With DFT-HSE06, we obtain for the (10-10) face of CaZnO2 (calcium zinc oxide) (space group P3_121, #152) (15.7 Å thick layer) a calculated direct band gap of 3.727 eV.

With DFT-HSE06, we obtain for the (100) face of W2TiVO8 (tungsten titanium vanadium oxide) (space group Imm2, #44) (10.1 Å thick layer) a maximum local spin moment of 1.266 μB.

Calculations on a neutral missing La atom in Ba2LaNbO6 (barium lanthanum niobium oxide) (space group I4/m, #87) (supercell size: 40 atoms) with DD-RSH-CAM yield a calculated gap between the highest occupied and lowest unoccupied levels of 2.001 eV, a total magnetization of the cell of 3 μB and a maximum local spin moment of 0.651 μB.

With DFT-r2SCAN, we obtain for the (010) face of GaAlSSe2 (space group Cc, #9) (5.7 Å thick layer) an electron affinity (EA) of 4.0 eV.